In the lab, Al2TiO5 (Cmcm) shows a density of 3.67 g/cm³ (orthorhombic, 298 K). Calculations on tialite (aluminum titanate) with DFT (r2SCAN) yield a theoretical density of 3.72 g/cm3, an energy above the convex hull of competing phases of 22 meV atom⁻¹ and an E_coh of 6.55 eV/atom.
Calculations on Zr5Tc in C2/m with DFT (r2SCAN) yield an E_f of -0.1 eV/atom.
Calculations on MgGa3 in I4/mmm with DFT (r2SCAN) yield an α_sol (flat surface) of 12 %, a plasmonic quality factor −ε_1/ε_2 at 250 nm of 4.50, a reflectance (250 nm) of 87 %, a visible light transmission (VLT) at 10 nm film thickness of 10 % and a difference in reflectivity between polarization directions at a wavelength of 250 nm of 0 points.
Calculations on Cr3AlSi5 in C2 with DFT (r2SCAN) yield a root mean square Fermi velocity of 2.23 10⁵ m/s.
With DFT (r2SCAN), we obtain for LiYCu2P2 in P-3m1 a V/N of 15 Å^3/atom.
Calculations on lithium imide in Pmmn with r2SCAN+D3 yield a V/N of 8 Å^3/atom.
Calculations on KNaSn4 in F-43m with r2SCAN, from the optical spectrum yield a Drude plasma frequency of 8.05 eV.
With DFT (r2SCAN), we obtain for Li2H in P-3m1 a smallest principal plasma frequency ħω_p of 3.97 eV, an α_sol (flat surface) of 31 %, a plasmonic quality factor −ε_1/ε_2 at 633 nm of 6.65, a reflectance (633 nm) of 62 % and a visible light transmission (VLT) at 10 nm film thickness of 96 %.